Calculated properties

PtCuAl$_2$ (space group P4mm, No. 99) was studied in BLYP, where its formation energy per atom equals -0.38 eV per atom.